* GaIr₂Ti [I4/mmm], [001] axis strained by -3%, remaining dimensions unchanged: HSE06 hybrid DFT theoretical E_gap 0.00 eV
* Cd₃S₃TeZn [P3m1], [112̄0] axis strained by +2%, remaining dimensions unchanged: CAM-B3LYP theoretical E_gap 3.09 eV
* C₁₄H₈Se₂ [P2₁/c], at p = 3 GPa: HLE16 theoretical E_gap 2.41 eV
* Ca₂F₇K₃ [I4/mmm]: DD-RSH-CAM theoretical E_gap 12.41 eV